Cs3TaSe3Te (Cmc21), on the lattice of Rb3TaSe3Te; hybrid DFT (HSE06); calculated direct band gap: 2.849 eV
La2ScTe (Cmme); DFT (PBEsol); calculated band gap: 0.00 eV
ScSb3Se4Te2 (Cm); PET-OMat-S+D3(BJ) (machine-learned potential); V/N: 27.7 Å³ per atom
C4H12Cl2CoN20 (P4nc), under 16 GPa pressure; r2SCAN+rVV10; total magnetic moment per atom: 0.03 μB per atom
Sn4GeTe5 (I4); DFT (PBEsol); V/N: 30.0 Å³ per atom
MoPt4Ni3 (I4/mmm), under 1.5 GPa pressure; EAM (force field); V/N: 13.3 Å³ per atom
FePd2Ga (P4/mmm); hybrid DFT (HSE06); total magnetic moment per atom: 0.88 μB per atom
GaB4AsSb4 (Cm); mBEEF; calculated band gap: 0.26 eV
In6GaAlN8 (P3m1), (0001)-plane biaxial strain: +1.2%; DFT (r2SCAN); cell parameter a: 6.968 Å; cell length c: 5.530 Å; volumetric mass density: 6.410 g/cm³; mean nearest-neighbour distance: 2.017 Å; minimum first-shell coordination distance d_min of N: 1.885 Å; distance from N to its farthest first-shell neighbor: 2.193 Å
Co2PdNi3 (P2/m); OFR2; total magnetic moment per atom: 0.98 μB per atom
ZrNbAg12Sb2 (I4/mmm); PET-OMat-S (machine-learned potential); V/N: 19.4 Å³ per atom
Al3Sb2Se (Immm); SG4; enthalpy of formation: -0.16 eV/atom
Sn4Si9C (Cm), ε_[001] = -1.6%, uniaxial; DFT (r2SCAN); cell parameter a: 17.02 Å; unit-cell edge length b: 3.922 Å; cell length c: 9.653 Å; volumetric mass density: 4.083 g/cm³; mean nearest-neighbour distance: 2.295 Å; minimum first-shell coordination distance d_min of C: 1.919 Å
Ba3Ag2Bi4 (C2/m); DFT (PBEsol); V/N: 34.1 Å³ per atom
Sr3Ga (P4/mmm); hybrid DFT (HSE06); V/N: 42.4 Å³ per atom
IrNi3 (C2/m); SevenNet-0 (machine-learned potential); B0: 262 GPa
nickel, ε_[111] = -1.5%, uniaxial; r2SCAN+SOC; total magnetic moment per atom: 0.71 μB per atom [experiment: unstrained Ni (fcc, Fm-3m): saturation moment per atom = 0.6 μB]
TaTiAl10 (R-3), -1.5% biaxial strain in the (11-20) plane; EAM (force field); strain energy per atom: 2.131 meV atom⁻¹; direction-averaged in-plane stress σip (positive for tension): -1.410 GPa
MgZrPdIn (F-43m); PET-OMat-S (machine-learned potential); V/N: 19.6 Å³ per atom
SrCaAu2Al2 (P-3m1); DFT (r2SCAN); volumetric mass density: 6.720 g/cm³; mean nearest-neighbour distance: 2.853 Å; cell parameter a: 4.557 Å; cell length c: 7.907 Å; ⟨d⟩ from the Al site to its 3 NNs: 2.631 Å
Hf2Ti2In (Pmmm), +1% biaxial strain in the (001) plane; DFT (r2SCAN); V/N: 20.3 Å³ per atom
potassium lutetium sulfide (R-3m); DFT (PBEsol); Debye temperature from elastic wave velocities: 296.3 K
cesium metaarsenite (P3121); DFT (PBEsol) (remark: without LO-TO splitting); highest Γ-point phonon frequency: 793 cm-1
Mn3Pd4 (C2/m); PET-OMat-S (machine-learned potential) (remark: not the ground state; without LO-TO splitting); highest Γ-point phonon frequency: 222 cm-1
LaCoGe (P4/nmm), ferromagnetic; DFT (PBEsol); density of states N(E) averaged over approximately EF ± 0.4 eV: 0.773 states/eV per atom; spin polarisation near the Fermi level: 12.74 %; largest on-site spin moment: 0.447 μ_B
YCuPb (P63/mmc); DFT (LDA); density of states N(E) averaged over approximately EF ± 0.2 eV: 0.336 states/eV per atom
Co3Ni (Pm-3m), at 8 GPa; PBEsol+DMFT; long-time d-shell moment in the paramagnet (maximum over sites): 0.770 μ_B; largest instantaneous d-electron local moment: 1.599 μ_B; mass enhancement factor: 2.225
SnGe3S2Te2 (R-3m); MACE-MPA-0 (machine-learned potential); min. optical phonon freq. at Γ (imag. as negative): -67.32 cm-1
MnRhCoSi (F-43m), (001)-plane biaxial strain: -3%; DFT (PBEsol); calculated band gap: 0.00 eV
YInSTe (R-3m); rev-vdW-DF2; enthalpy of formation: -1.29 eV/atom
BiTaO4 (P2/c); SevenNet-l3i5+D3(BJ) (machine-learned potential); B0: 109 GPa
K2CdSiTe4 (Fmm2), (010)-plane biaxial strain: +0.75%; r2SCAN+rVV10; V/N: 32.6 Å³ per atom